{"formula": "C₁₁H₉ClO₄", "sg": "#4", "xc": "r2SCAN+rVV10", "effective mass of holes in the a direction [m_0]": 2.5, "hole eff. mass (b direction) [m_0]": 31}
{"formula": "BaMn₃(CO₃)₄", "sg": "#155", "xc": "r2SCAN+U", "ab-plane hole mass [m_0]": 5.5, "m_h* along c [m_0]": 5.7}
{"formula": "Cs₃Sr₂PuO₆", "sg": "#12", "xc": "DFT-r2SCAN", "hole eff. mass (b direction) [m_0]": 9.7, "valence-band hole effective mass at an angle of 6° to c [m_0]": 15, "valence-band hole effective mass at an angle of 6° to the reciprocal axis a* [m_0]": 31}
{"formula": "tribarium diantimonide (Ba₃Sb₂)", "sg": "#164", "xc": "r2SCAN+rVV10", "ab-plane hole mass [m_0]": 0.91, "m_h* along c [m_0]": 0.17}